## NiAl2 (Fm-3m)
PET-OMat-S (machine-learned potential) results
max. Γ phonon freq. (computed cell): 323.5 1/cm

## ZrPtNiZn (Imm2)
PET-OMat-S (machine-learned potential) results
max. Γ phonon freq. (computed cell): 202.1 1/cm

## orthorhombic Ca2Mg2AsSe2Cl (Imm2)
PBE0 results
max. Γ phonon freq. (computed cell): 288.1 1/cm
alloy formation enthalpy from the I4/mmm parent compounds Ca4AsSe2Cl and Mg4AsSe2Cl: 34.93 meV/atom

## monoclinic Cd2Mg2HgZnS6 (Cm)
HSE results
max. Γ phonon freq. (computed cell): 371.2 1/cm
alloy formation enthalpy from the Cm parent compounds Cd2Hg3ZnS6 and Cd2Mg3ZnS6: -1.792 meV/atom

## RbPS2 (Cc)
MACE-MPA-0 (machine-learned potential) results
max. Γ phonon freq. (computed cell): 546.9 1/cm

## triclinic MnPbF6 (P-1), on the lattice of MnSnF6
r²SCAN results
max. Γ phonon freq. (computed cell): 611.1 1/cm
largest local magnetic moment (spin contribution): 2.572 Bohr magnetons

## tetragonal GeO (P4/nmm)
rVV10 results
max. Γ phonon freq. (computed cell): 519.7 1/cm

## orthorhombic ordered FrMnBr2.5Cl0.5 (Amm2)
r²SCAN results
remark: not the ground state
max. Γ phonon freq. (computed cell): 242.2 1/cm
largest local magnetic moment (spin contribution): 4.545 Bohr magnetons
alloy formation enthalpy from the P63/mmc parent compounds FrMnCl3 and FrMnBr3: 1.684 meV/atom